When the Mo(i) defect in Bi3SbTe6 in No. 166 (alloy with an ordered atomic arrangement) is calculated with DD-RSH-CAM, the minimum Mo–Te interatomic distance in charge state +3 is 2.83 angstrom, the minimum Mo–Te interatomic distance in charge state +2 is 2.84 angstrom and the minimum Mo–Sb interatomic distance in charge state 0 is 2.76 angstrom.